First-principles data

LiInP2O7 [P21], Sn substituting for In, 1 in 4
functional: DFT-r2SCAN
net spin magnetisation per cell: 1 μ_B
maximum atom-resolved spin moment: 0.257 μ_B

HfS2Br2 [C2/m]
functional: r2SCAN+D3(BJ)
remark: doubtful
effective mass of electrons: 1.40 m_e

SbSeCl [R-3m], freestanding sheet, 2 layers
functional: HSE12+SOC
effective mass of electrons: 0.22 m_e

TlGeVCl6 [P312]
functional: DFT-r2SCAN
elastic stiffness constant C11: 33.68 GPa
elastic stiffness constant C12: 29.94 GPa
elastic stiffness constant C13: 14.03 GPa
elastic stiffness constant C33: 19.75 GPa

half-Heusler NiMnSb [F-43m]
functional: DFT-PBEsol
density of states N(E) averaged over approximately EF ± 0.4 eV: 0.299 states/eV per atom
spin polarization P close to the Fermi level: 70.43 %
maximum atom-resolved spin moment: 3.544 μ_B
experiment: ordered moment = 3.85 μB (half-Heusler, for Mn, spin moment only, XMCD sum rules)

RuCuAl4 [I4/mmm], neutral Al on the Ru site, 24-atom cell, from the pure elements
functional: DFT-PBEsol
formation energy E_f: 2.65 eV

NbOBr2 [C2], freestanding sheet, 2 layers
functional: r2SCAN+D3(BJ)-ATM
valence band maximum below the vacuum level: 5.95 eV

PuCoC2 [Amm2]
functional: PET-OMat-S (machine-learned potential)
average volume per atom: 12.2 Å^3/atom

V2W (10-10) surface [P-3m1], 3.7 Å film
functional: PBEsol+DMFT
largest lasting magnetic moment of any d shell in the paramagnetic regime: 0.306 μ_B
largest instantaneous d-electron local moment: 1.886 μ_B
effective mass enhancement: 1.226

Bi2SeO6 (110) surface [Ccce], 5.3 Å film
functional: r2SCAN+D3(BJ)-ATM
conduction band minimum below the vacuum level: 3.03 eV

Ru3Rh2Co5 [P3m1]
functional: MS-B86bl
remark: doubtful: it includes the strain energy of another functional's geometry
formation energy per atom: 0.13 eV atom⁻¹

Rh3CuAl2 [P4/mmm], neutral missing Al atom, 24-atom cell
functional: r2SCAN+rVV10
density of states N(E) averaged over approximately EF ± 0.4 eV: 0.705 states/eV per atom

BaPbHgO2Br2 (010) surface [Cm], 8.2 Å film
functional: DFT-HSE06
conduction band minimum below the vacuum level: 1.99 eV

ZrCoSi [Pnma], Al at the Si position, 1 in 8
functional: SG4
density of states N(E) averaged over approximately EF ± 0.4 eV: 0.716 states/eV per atom

Ni5PdGe3 [Amm2]
functional: MACE-MPA-0 (machine-learned potential)
vt (polycrystal): 2.292 km s⁻¹
Debye temperature from elastic constants: 330.8 K

CoCu6Al [P4/mmm], neutral missing Al atom, 32-atom cell
functional: DFT-PBEsol
density of states N(E) averaged over approximately EF ± 0.4 eV: 0.578 states/eV per atom
net spin magnetisation per cell: 0.000 μ_B
maximum atom-resolved spin moment: 1.278 μ_B

Ti2Mo6Al (110) surface [C2/m], 8.3 Å film
functional: DFT-PBEsol
density of states N(E) averaged over approximately EF ± 0.2 eV: 1.015 states/eV per atom

Mg2In5Bi [Pbam]
functional: DFT-r2SCAN
lattice parameter a: 6.973 Å
cell parameter along the b axis: 13.04 Å
unit-cell parameter c: 4.475 Å

B3AlNAsP2 [Pm]
functional: MACE-MPA-0 (machine-learned potential)
formation energy per atom: -0.33 eV atom⁻¹

SrIn2P2 [R-3m], Zn at the In position, 1 in 14
functional: r2SCAN+D3(BJ)-ATM
remark: doubtful
energy of substitution: 0.55 eV

SrCu3 [R-3m]
functional: vdW-DF-cx
formation energy per atom: -0.04 eV atom⁻¹

SrMg2PtGe [I4mm]
functional: DFT-r2SCAN
lattice parameter a: 4.451 Å
unit-cell parameter c: 11.34 Å
mass density: 5.969 g/cm^3
average nearest-neighbor distance: 2.744 Å
shortest nearest-neighbor distance: 2.479 Å

Pb4SSe3 [P4/mmm], As at the Se position (site 2 of 2), 1 in 12
functional: SevenNet-l3i5 (machine-learned potential)
energy of substitution: 1.10 eV

SnGe4C (100) surface [I-4m2], 7.6 Å film, hydrogen-capped
functional: DFT-HSE06
remark: doubtful
calculated bandgap energy: 0.20 eV

Ag3Cd2BiO6 (010) surface [C2/m], 5.1 Å film
functional: DFT-HSE06
remark: doubtful: this k-mesh is coarse for a metal
valence band maximum below the vacuum level: 5.67 eV

La6SiGe2Se3 [C2/m], neutral Ge vacancy, 36-atom cell
functional: DFT-r2SCAN
calculated HOMO-LUMO energy gap ΔEHL: 0.000 eV

NbNi3 [R-3m]
functional: DFT-r2SCAN
calculated bandgap energy: 0.00 eV

Na2BiSbO4 [C2], Cl at the O position (3-fold site), 1 in 16
functional: WC
remark: doubtful: it includes the strain energy of another functional's geometry
energy of substitution: 1.67 eV

K2NaTiOF5 [I4mm], (100) surface, 8.8 Å film
functional: HSE12s
calculated bandgap energy: 6.29 eV

wolframite-type InNbO4, Se at the In position, 1 in 4
functional: DFT-HSE06
calculated widest gap in the density of states around EF: 1.888 eV
calculated HOMO-LUMO energy gap ΔEHL: 1.883 eV
net spin magnetisation per cell: 1 μ_B

MnAsS4 [C2/m], freestanding sheet, 1 layer
functional: DFT-HSE06
density of states N(E) averaged over approximately EF ± 0.2 eV: 0.143 states/eV per atom
spin polarization P close to the Fermi level: -9.38 %
maximum atom-resolved spin moment: 3.151 μ_B

Y2CF2 (11-20) surface [P-3m1], 10.9 Å film
functional: DFT-PBEsol
specific surface energy: 1.54 J/m^2